Calculated properties

formula, space group, system, method, remark, result
additional C atom in a-Al60Ti40, -, "neglecting quantum-mechanical tunneling, mean for the set of cells", PBEsol + harmonic transition-state theory on rescaled r2SCAN geometries and vibrations, not checked against measurements; for H in metallic glasses such barriers are mostly above the measured ones; a learned potential made the glass; may be off by several orders of magnitude, log₁₀[D(25 °C)/(m²/s)] -40.9; log₁₀[D(100 °C)/(m²/s)] -34.0; log₁₀[D(400 °C)/(m²/s)] -21.7
ScAl, #221, Ar_i diffusion, r2SCAN+rVV10 + harmonic transition-state theory on rescaled r2SCAN geometries and vibrations, "not checked against measurements; the whole cell distorts at a saddle, so it may depend much on the cell's size; most of the impurity would be trapped at vacancies, so a measured diffusivity would be lower", "log10 diffusivity (m²/s, T = 100 °C) -16.2; log10 diffusivity (m²/s, T = 400 °C) -11.7; log10 diffusivity (m²/s, T = 800 °C) -9.6; diffusion activation energy Q (from the slope of the Arrhenius plot at 400 °C) 0.76 eV; log10 of the diffusion pre-exponential factor D0 (m²/s) at 400 °C -6.0"
ZrB2, P6/mmm, "F migration by the interstitial mechanism, in the slowest direction, along [001]", RPBE + harmonic transition-state theory on rescaled r2SCAN geometries and vibrations, "not checked against measurements; most of the impurity would be trapped at vacancies, so a measured diffusivity would be lower", "log10 diffusivity (m²/s, T = 100 °C) -24.0; log10 diffusivity (m²/s, T = 400 °C) -15.7; log10 diffusivity (m²/s, T = 800 °C) -11.9; diffusion activation energy Q (from the slope of the Arrhenius plot at 400 °C) 1.38 eV; log10 of the diffusion pre-exponential factor D0 (m²/s) at 400 °C -5.4"
Ni2Al3, #164, "He_i diffusion, direction of minimum diffusion coefficient: [001]", r2SCAN + harmonic transition-state theory, not checked against measurements, "log10 diffusivity (m²/s, T = 100 °C) -58.1; log10 diffusivity (m²/s, T = 400 °C) -34.3; log10 diffusivity (m²/s, T = 800 °C) -23.3; diffusion activation energy Q (from the slope of the Arrhenius plot at 400 °C) 3.95 eV; log10 of the diffusion pre-exponential factor D0 (m²/s) at 400 °C -4.7"